trigonal AgCuI2 (space group P3m1) by GGA-PBEsol -> density ρ 5.895 g cm⁻³, average nearest-neighbor distance ⟨dNN⟩ 2.642 Å, unit cell dimension a 4.341 Å, cell length c 7.338 Å, average nearest-neighbor distance at the 4-coordinate I site 2.697 Å
hexagonal CoPd (space group P-6m2), uniaxial strain ε = +2.4% along [11-20] by MEAM (force field) -> mean atomic volume 13.3 A^3/atom
orthorhombic InAl5P2As4 (space group Pmm2) by GGA-PBE (remark: doubtful: it includes the strain energy of another functional's geometry) -> formation energy from the elements -0.46 eV per atom
ScIn2AlO6 (space group R3), +2% uniaxial strain along [0001], other dimensions held by RPBE -> electron effective mass 0.33 m_e
Al3P2As (space group P3m1), -0.75% uniaxial strain along [0001] by GW (G₀W₀@PBE) -> calculated minimum direct band gap 3.108 eV
orthorhombic AgCu2Sn (space group Pmn2_1), (001)-plane biaxial strain: -1% by LDA -> calculated electronic band gap 0.00 eV
FeCr2BiO8 (space group P-3m1) by r²SCAN -> magnetic moment 0.43 μB per atom
orthorhombic chromium tantalate (CrTaO4) (space group Cmmm) by MACE-MPA-0 (machine-learned potential) (remark: without LO-TO splitting) -> highest optical phonon frequency at Γ 793 cm^-1
hexagonal TiMoSe2S2 (space group P-6m2) by GFN1-xTB (tight binding) (remark: doubtful: it relaxed to a cell whose proportions differ from the given one's by over 8%) -> mean atomic volume 18.6 A^3/atom
rhombohedral PbSiBi2 (space group R3m) by PBE+D3 (remark: doubtful: it includes the strain energy of another functional's geometry) -> formation energy from the elements 0.38 eV per atom
rhombohedral Hf3Si3N8 (space group R-3m) by PET-MAD-S 1.6 (machine-learned potential) -> bulk modulus K 254 GPa
Sn4S5Se3, sheet, in-plane uniaxial ε = -1%, ⊥ shortest lattice translation by LDA (remark: doubtful) -> E_vac − E_VBM 6.20 eV